Computed values

InN(10-10) clean surface, neutral C atom on N's site, 1.61 nm² surface cell
functional: r2SCAN+rVV10
average carbon–host bond length in the first atomic layer of the surface: 2.14 angstrom
average carbon–host bond length (carbon in the second atomic layer): 2.16 angstrom
mean C–host bond distance with C in the 3rd atomic layer: 2.20 angstrom
mean length of the C atom's bonds to the host (in the fourth atomic layer): 2.17 Å
average C–host bond length for C in the sixth atomic layer: 2.18 angstrom

clean Si(001)-2x1, Ge top layer, reaction C (adatom) + Ge (top layer) → C (top layer) + Ge (adatom) (incorporation of an adatom), 2.36 nm² surface cell
functional: r2SCAN+rVV10
remark: includes a rearrangement of the surface
avg. C-substrate bond distance (adatom): 1.87 angstrom
average bond length between C in the topmost layer and the host atoms: 2.01 angstrom